Calculated properties

Sr3Pd3GaSn2 (Amm2) / r2SCAN meta-GGA (remark: doubtful) / D(E) averaged from about 0.4 eV below to about 0.4 eV above EF: 0.419 states/eV per atom / ΔE_mix vs. P-62m SrPdGa and P-62m SrPdSn: 3.322 meV per atom
BaFeO3 (Pm-3m), Y substitutional on Ba, 1 in 7 / DFT (PBEsol) / D(E) averaged from about 0.4 eV below to about 0.4 eV above EF: 0.288 states/eV per atom / spin polarization near the Fermi level: -35.99 % / total magnetization of the cell: 23.83 Bohr magnetons / highest spin magnetic moment among all atomic sites: 2.733 Bohr magnetons
Hf2Zn3Al3 (Pmmm), Ga substituting for Zn (next to 4 Al, 4 Hf and 4 Zn), 1 in 12 / PET-OMat-S (machine-learned potential) / substitutional energy: -0.30 eV
K2MnReF12 (R-3m) / HSE06 hybrid DFT / highest spin magnetic moment among all atomic sites: 2.893 Bohr magnetons
Mg2Cd2STe3 (Pm), As substitutional on S, 1 in 4 / DFT (PBEsol) / substitutional energy: 2.34 eV
NaHF2 (Pnnm), neutral H monovacancy, 32-atom cell / PBEsol+SOC / calculated widest band gap in the vicinity of the Fermi level: 5.133 eV / calculated occupied-unoccupied gap: 1.652 eV
Fr2NaTlCl6 (Fm-3m), Hg substitutional on Na, 1 in 4 / rMS-RPBEl (remark: doubtful: it includes the strain energy of another functional's geometry) / substitutional energy: 3.09 eV
CaPtGe (P21/c), (001) surface, 7.0 Å film / PET-OMAD-S (machine-learned potential) / specific surface energy: 1.25 J/m²
Ba2NbMoO6 (Fm-3m), Sc substitutional on Mo, 1 in 4 / r2SCAN meta-GGA (remark: doubtful: the average over energy may be far from the value at the Fermi level itself, and can even change the other way) / D(E) averaged from about 0.4 eV below to about 0.4 eV above EF: 0.091 states/eV per atom / spin polarization near the Fermi level: 37.89 %
La2Cu4As2P (C2221) / r2SCAN meta-GGA / D(E) averaged from about 0.4 eV below to about 0.4 eV above EF: 0.430 states/eV per atom / ΔE_mix vs. I-4m2 La2Cu4P3 and I-4m2 La2Cu4As3: 14.86 meV per atom
(100)-oriented Pt2PdB surface (Cmcm), 6.7 Å film / r2SCAN meta-GGA / work function φ: 5.17 eV
Ag4TeSe5 (I4/m) / r2SCAN meta-GGA / lattice parameter a: 8.860 Å / lattice parameter c: 5.566 Å
SnSe2, sheet / rev-vdW-DF2 / calculated widest band gap in the vicinity of the Fermi level: 0.790 eV / calculated occupied-unoccupied gap: 0.790 eV
MgCdSeTe (Cc), (010) surface, 8.8 Å film / DFT (PBEsol) / specific surface energy: 0.33 J/m²
Hf2Ni4ZnAl (P-3m1) / HSE03 / D(E) averaged from about 0.2 eV below to about 0.2 eV above EF: 0.541 states/eV per atom
RhNiSi2 (P4mm) / PET-OMat-S (machine-learned potential) (remark: doubtful: the cell is unstable against strain in DFT) / single-crystal elastic constant C11: 191.6 GPa / single-crystal elastic constant C12: 195.0 GPa / single-crystal elastic constant C13: 141.7 GPa / single-crystal elastic constant C33: 331.1 GPa / single-crystal elastic constant C44: 106.2 GPa
Au2SnBi, (001) film, about 8 Å thick ({10-10} on the underlying hexagonal axes) / HSE06 hybrid DFT / work function φ: 4.44 eV
CsRbAu2 (Fm-3m) / r2SCAN meta-GGA / lattice parameter a: 8.389 Å
LiTaCoAl (F-43m) / mTASK / calculated widest band gap in the vicinity of the Fermi level: 1.215 eV / calculated occupied-unoccupied gap: 1.215 eV
Ta5Mn4Rh (P4/mmm) / r2SCAN meta-GGA / lattice parameter a: 3.039 Å / lattice parameter c: 15.67 Å / theoretical density: 14.08 g/cm^3 / average nearest-neighbor distance: 2.640 Å / shortest interatomic distance: 2.615 Å
Bi2Sb2STe5 (Cm) / rev-vdW-DF2 / V/N: 32.4 A^3/atom
Hf4IrAs (P4/mcc), Ga substitutional on As, 1 in 4 / r2SCAN meta-GGA / substitutional energy: 0.92 eV
CaMnCl4, sheet / DFT-LDA / EA: 4.61 eV
Ga4AlPSb4 (Imm2) / DFT (PBEsol) / bulk modulus B: 57 GPa
2H-NbS2 (P63/mmc), P substitutional on S, 2.78% P / HSE06+D3(BJ) (remark: doubtful: the cells may differ in a second way, such as a distortion that only some of them made, so their differences needn't come from the stated change) / D(E) averaged from about 0.4 eV below to about 0.4 eV above EF: 0.365 states/eV per atom
Zr2AuAg (P4/mmm), (110) surface, 8.6 Å film / DFT (PBEsol) / specific surface energy: 1.58 J/m²
Au8Al3 (R-3c), Ge substitutional on Al (site 3 of 3), 1 in 12 / vdW-DF-cx / D(E) averaged from about 0.4 eV below to about 0.4 eV above EF: 0.215 states/eV per atom
Na2H4NiSe2O10 (P-1), Te substitutional on Se, 1 in 4 / HSE06 hybrid DFT / calculated widest band gap in the vicinity of the Fermi level: 4.673 eV / calculated occupied-unoccupied gap: 4.673 eV / total magnetization of the cell: 4 Bohr magnetons / highest spin magnetic moment among all atomic sites: 1.771 Bohr magnetons
(10-11)-oriented U2PN2 surface (P-3m1), 11.6 Å film / optPBE-vdW (remark: doubtful: it includes the strain energy of another functional's geometry) / specific surface energy: 2.00 J/m²
MgZn3S2Se2 (P3m1), neutral Se on the S site (site 2 of 4), 64-atom cell, from the pure elements / SevenNet-0 (machine-learned potential) / E_f: 0.13 eV
NbVO5 (P21/m), (010) surface, 9.2 Å film / N12 / EA: 5.14 eV
(100)-oriented AuCuZn2 surface (Pmmn), 11.0 Å film / r2SCAN+D3(BJ)-ATM / D(E) averaged from about 0.2 eV below to about 0.2 eV above EF: 0.320 states/eV per atom